[r2SCAN meta-GGA] Al3 Co2 Y1 [Imma, no. 74]: enthalpy of formation = -0.4 eV per atom
[r2SCAN meta-GGA] BaTiSeS2 [C2221]: Ba 5d contribution to N(EF) in states per eV per Ba atom = 0.001, Ti 3d contribution to N(EF) in states per eV per Ti atom = 0.012, Se 4p contribution to N(EF) in states per eV per Se atom = 0.020, S 3p contribution to N(EF) in states per eV per S atom = 0.012
[r2SCAN meta-GGA] RbNaOsO4 [I-4]: electron effective mass in the ab plane = 3.5 mₑ, electron m* (∥ c) = 5.8 mₑ
[HSE06 hybrid DFT] K2 Ni1 O6 Pt3 [R-3m, no. 166]: calculated spin-resolved band gap (one channel) = 3.74 eV
[r2SCAN meta-GGA] CsLi4NbO5 [P-1]: density-of-states mass of conduction electrons = 4.0 mₑ, effective density of states for electrons at room temperature = 2e+20 per cm³, ΔE to next CB = 0.28 eV, hole effective mass mp* = 3.8 mₑ, mdh* = 7.5 mₑ, hole effective density of states (Nv) at room temperature = 5.2e+20 per cm³
[r2SCAN meta-GGA] Co5 Cr1 [Amm2, no. 38]: Cr 3d orbital occupancy per atom = 5.1, centre of gravity of the occupied Cr 3d states with respect to the Fermi energy = -2.58 eV, Co 3d orbital occupancy per atom = 7.8, centre of gravity of the occupied Co 3d states with respect to the Fermi energy = -2.67 eV
[r2SCAN+SOC] As2 K6 O23 U5 [P2₁/c, no. 14]: valence-band spin splitting Δv = 0.00 meV, k-linear spin-splitting coefficient of the valence band = 0.00 eV Å, CB spin splitting = 0.00 meV, spin-splitting parameter α of the conduction band = 0.00 eV Å
[r2SCAN+U] Cl2 Cu1 F2 K2 [Cmce, no. 64]: average QTAIM charge of K = 0.87 e, average QTAIM charge of Cu = 1.24 e, average QTAIM charge of Cl = -0.71 e, average QTAIM charge of F = -0.79 e
[r2SCAN meta-GGA] Ce1 Mg1 Si2 [I4₁/amd, no. 141]: density of states at the Fermi energy = 0.42 per eV per atom
[r2SCAN+rVV10] C₁₂H₂₈O₄P₂Se₄ [P-1, no. 2]: average QTAIM charge of C = 0.13 e, average QTAIM charge of H = 0.03 e, average QTAIM charge of P = 2.14 e, average QTAIM charge of O = -1.35 e, average QTAIM charge of Se = -0.31 e
[r2SCAN meta-GGA] Co3 Ni3 Rh2 [Pmmn, no. 59]: magnetization = 1.27 T, spin polarization P at the Fermi energy = -61 %
[r2SCAN meta-GGA] Co2 Ga1 Gd6 [Immm, no. 71]: density of states at the Fermi energy = 0.55 per eV per atom